ωB97M-V with measured sublimation enthalpies and rev-vdW-DF2's formation energy of the solid run on reaction Ta(CH3)3Cl2(g) + 25/2 SiH2Cl2(g) → TaSi2(s) + 15/2 SiHCl3(g) + 3 SiH3CH3(g) + 2 H2(g) + 9/2 HCl(g) (remark: this method missed its lab check) finished: ΔH_rxn(298 K) = -0.61 eV
r2SCAN+rVV10 run on Si(110) surface with all other sites capped by H, band of the umbrella of GeH3 bonded to Ge (one mode per cell) at the reacting site before the step GeH3* → GeH* + H2(g) (at two bonded surface atoms (Ge-GeH3 and Ge-H)), in-plane cell area of 1.3 nm² (remark: not checked against measurements; this method's intensities are noisy on Si and Ge, and weak ones by twofold or more) finished: IR intensity per cell with the field normal to the surface = 91 km/mol